Computed values

With r2SCAN, we obtain for the vanadium iron boride V₁₂Fe₅B₂ in P4/mbm, #127 a modulus of elasticity in shear of 96 GPa and a Young's modulus of 243 GPa.
Calculations on Cs₃RbCdCr₃Br₁₂ in R-3, #148 with r²SCAN+rVV10 yield a modulus of elasticity in shear of 18 GPa and a Young's modulus of 45 GPa.
With r2SCAN, we obtain for the iron gallium arsenide Fe₃GaAs₂ in R-3m, #166 a modulus of elasticity in shear of 40 GPa and a Young's modulus of 107 GPa.
With r²SCAN+U, we obtain for MnV₂O₄F₂ in P4₂/mnm, #136 a modulus of elasticity in shear of 79 GPa and a Young's modulus of 206 GPa.
Calculations on NaCuSn₂F₁₀·2H₂O in P1, #1 with r2SCAN yield a modulus of elasticity in shear of 10 GPa and a Young's modulus of 25 GPa.
With r²SCAN+rVV10, we obtain for the barium antimonide Ba₂Sb in I4/mmm, #139 a modulus of elasticity in shear of 17 GPa and a Young's modulus of 41 GPa.
Calculations on Y₂GeS in R-3m, #166 with r²SCAN+rVV10 yield a modulus of elasticity in shear of 49 GPa and a Young's modulus of 121 GPa.
Calculations on the iron silver aluminum boride Fe₃AgAl₂B₃ in Cmcm, #63 with PBEsol yield a modulus of elasticity in shear of 96 GPa and a Young's modulus of 244 GPa.